DFT results

Formula & Symmetry & System & Theory & Remark & γ_surf [J m-2] \\
\hline
MgCrIrS4 & Imma & (110) surface & DFT (r2SCAN) & may be polar & 1.00 \\
In2Ag2TeSe3 & C2 & (101) surface plane & r²SCAN+rVV10 & - & 0.46 \\
InCd & P4/mmm & (101) surface plane & r²SCAN+rVV10 & - & 0.56 \\
Be15Pd2Li & P3m1 & (01-11) surface plane & DFT (r2SCAN) & - & 2.09 \\
Cu2Sr5O8 & I4/mmm & (312) surface plane & r²SCAN+U & - & 1.03 \\
NbAlBa2O6 & Fm-3m & (210) surface plane & DFT (r2SCAN) & - & 1.22 \\
Zn9Cu6Mg2Ca2 & R-3m & (01-11) surface plane & DFT (r2SCAN) & - & 1.11 \\
AlGaRe2Si2 & P4mm & (110) surface plane & DFT (r2SCAN) & - & 2.26 \\